Formula	Space group	Theory	Remark	ΔEf [eV per atom]
Cu₂Fe₅Pd	Imm2	HSE06	doubtful: it includes the strain energy of another functional's geometry	0.12